First-principles data

YPb3 in Pm-3m | PBEsol | density of electronic states g(E) within roughly 0.2 eV on either side of the Fermi level: 0.589 states/eV per atom | average band velocity magnitude at EF: 6.485 10⁵ m/s | Hill shear modulus: 12.27 GPa | isotropic Young's modulus in the Voigt–Reuss–Hill (VRH) scheme: 34.32 GPa | elastic stiffness coefficient c11: 62.76 GPa | elastic stiffness coefficient c12: 53.51 GPa
Pb2CuCdO4 in P4/mmm | r2SCAN+SOC | density of electronic states g(E) within roughly 0.2 eV on either side of the Fermi level: 0.102 states/eV per atom
In2Ga3NAs4 in R3m | SevenNet-l3i5+D3(BJ) (machine-learned potential) | formation energy from the elements: -0.15 eV per atom
SnSe2 in P-3m1, on the lattice of PtSe2 | LDA (VWN) | density of electronic states g(E) within roughly 0.2 eV on either side of the Fermi level: 0.336 states/eV per atom
Pb2MnFeO6 in P4/mmm | PET-OMat-S (machine-learned potential) | elastic stiffness coefficient c44: 85.77 GPa | ν (Hill average): 0.267 | vL (polycrystal): 5.138 km s⁻¹ | polycrystalline transverse sound velocity: 2.898 km s⁻¹ | Debye temperature from elastic constants: 418.7 K
VHfTaC3 in P-3m1 | rev-vdW-DF2 | density of electronic states g(E) within roughly 0.4 eV on either side of the Fermi level: 0.339 states/eV per atom
Sr2ZrNbO6 in P4/mmm | SevenNet-l3i5 (machine-learned potential) | bulk modulus: 155 GPa
Ga2AlAs3 in P3m1 | PET-MAD-S 1.6 (machine-learned potential) | Hill shear modulus: 40.16 GPa | isotropic Young's modulus in the Voigt–Reuss–Hill (VRH) scheme: 99.96 GPa | elastic stiffness coefficient c11: 126.6 GPa | elastic stiffness coefficient c12: 38.50 GPa | elastic stiffness coefficient c13: 30.54 GPa | elastic stiffness coefficient c33: 134.8 GPa